First-principles data

Within PBEsol on r2SCAN geometries, the recoil ejection of Br from the surface of HBr-modified Ge(100) (4.7 HBr nm⁻² added to the bare p(2×2) buckled-dimer surface) (kick along the outward normal to the Br atom, which has 1 Br-Ge bond to the surface and is outermost, 1.28 nm² cell at 0 K) (remark: the same calculation in r2SCAN missed its lab check on differences between elements' cohesive energies) is found to have a vertical dissociation energy for removing a neutral bromine atom at fixed geometry of 3.51 eV. The recoil ejection of H from the surface of hydrogen-terminated silicon (111) surface with one H on each topmost atom (kick 25° from the outward normal at a random open azimuth to the H atom, which has 1 H-Si bond to the surface and is outermost, 1.15 nm² cell at 0 K) was studied in r²SCAN (remark: this method missed its lab check on differences between elements' cohesive energies), where its vertical dissociation energy for removing a neutral hydrogen atom at fixed geometry equals 3.51 eV. The recoil ejection of AlF from the surface of fluorinated α-Al2O3(0001), with 15.3 bridging F per nm², then modified (O replaced by 2 F: 4.4 per nm²) (kick along the outward normal to the group AlF as a whole with ligands that it shared with its neighbours, which has 5 Al-F and 1 F-Al bonds to the surface and whose Al lies 1.17 Å below the highest atom, 1.37 nm² cell at 0 K) was studied in r²SCAN (remark: not checked against measurements), where its energy to remove a neutral AlF fragment to infinity without any relaxation equals 15.30 eV. Within PBEsol on r2SCAN geometries, the recoil ejection of HfBr from the surface of amorphous HfO₂ with 6.7 OH per nm², then with OH replaced by Br at 1.7 per nm² (kick along the outward normal to the group HfBr as a whole, which has 5 Hf-O bonds to the surface and whose Hf lies 2.58 Å below the highest atom, 1.19 nm² cell at 0 K) (remark: not checked against measurements; a learned potential made the glass) is found to have an energy to remove a neutral HfBr fragment to infinity without any relaxation of 20.10 eV. Within PBEsol on r2SCAN geometries, the recoil ejection of F from the surface of initially adsorbate-free W(110) slab with F added at an areal density of 28.3 nm⁻² (kick along the outward normal to the F atom, which has 1 F-W bond to the surface and is outermost, 0.85 nm² cell at 0 K) (remark: the same calculation in r2SCAN missed its lab check on differences between elements' cohesive energies) is found to have a vertical dissociation energy for removing a neutral fluorine atom at fixed geometry of 6.89 eV. Within PBEsol on r2SCAN geometries, the recoil ejection of Si(OH) from the surface of 4H-SiC(0001), with one OH on each top Si atom (kick along the outward normal to the group Si(OH) as a whole, which has 3 Si-C bonds to the surface and whose Si lies 2.06 Å below the highest atom, 0.98 nm² cell at 0 K) (remark: not checked against measurements) is found to have an energy to remove a neutral Si(OH) fragment to infinity without any relaxation of 10.45 eV.